Computed values

rev-vdW-DF2 run on HfZrTa2Si2(100) [I4mm], 7.6 Å film finished: density of states within about 0.2 eV of the Fermi level = 1.032 states/eV per atom
hybrid DFT (HSE06) run on Hf2TlC(10-10) [P63/mmc], 8.6 Å film finished: density of states within about 0.2 eV of the Fermi level = 0.393 states/eV per atom
r2SCAN+SOC run on Mg4Pt5Cu [P4/mmm], (101) surface, 11.6 Å film (remark: doubtful) finished: density of states within about 0.2 eV of the Fermi level = 0.336 states/eV per atom
hybrid DFT (HSE06) run on BaFeSi3(100) [I4mm], 6.4 Å film finished: density of states within about 0.2 eV of the Fermi level = 0.228 states/eV per atom, spin polarisation near the Fermi level = 42.59 %, largest spin moment on one atom = 2.832 μB
hybrid DFT (HSE06) run on Hf4ZrFe5 [P4/mmm] finished: density of states within about 0.2 eV of the Fermi level = 0.112 states/eV per atom
hybrid DFT (HSE06) run on Co2Ag2Cu [C2/m] finished: density of states within about 0.2 eV of the Fermi level = 0.271 states/eV per atom, spin polarisation near the Fermi level = -22.25 %, largest spin moment on one atom = 2.174 μB
DFT (PBEsol) run on CeTeCl(100) [P4/nmm], 6.6 Å film (remark: doubtful) finished: density of states within about 0.2 eV of the Fermi level = 2.734 states/eV per atom
DFT (r2SCAN) run on LaNiSi2 [R-3m], (11-20) surface, 5.9 Å film (remark: doubtful) finished: density of states within about 0.2 eV of the Fermi level = 0.496 states/eV per atom
DFT (r2SCAN) run on TaSi(001) [P213], 10.0 Å film finished: density of states within about 0.2 eV of the Fermi level = 0.399 states/eV per atom
DFT (PBEsol) run on CoAg2Cu2(101) [I4/mmm], 8.1 Å film finished: density of states within about 0.2 eV of the Fermi level = 0.752 states/eV per atom, spin polarisation near the Fermi level = -53.62 %, largest spin moment on one atom = 1.607 μB
hybrid DFT (HSE06) run on Nb5Ge(010) [Cmmm], 6.8 Å film finished: density of states within about 0.2 eV of the Fermi level = 0.840 states/eV per atom
hybrid DFT (HSE06) run on Co6Ni3Cu [Amm2] finished: density of states within about 0.2 eV of the Fermi level = 0.229 states/eV per atom, spin polarisation near the Fermi level = -7.74 %, largest spin moment on one atom = 2.157 μB